First-principles data

TaOI3 (C2/m) by r2SCAN+rVV10 → static relative permittivity 24.5
NaPtAs (P2_1/c) by DFT (r2SCAN) → E_form -0.59 eV per atom
RaCd2As2 (P-3m1) by r2SCAN+rVV10 → conduction-band effective mass 0.07 m0
NaCa2AuBi2 (P3m1) by DFT (r2SCAN) → magnetization M 0.00 Bohr magnetons per atom
MgIn2 (I4/mmm) by DFT (r2SCAN) → E_form -0.07 eV per atom
Pd3Pt2ZnSe (Pmm2) by DFT-PBEsol → calculated bandgap 0.00 eV
Cu2BeF6 (Pnma) by r2SCAN+rVV10 → magnetization M 0.00 Bohr magnetons per atom
SrHgBiH (P3m1) by hybrid DFT (HSE06) → calculated min. direct gap 0.13 eV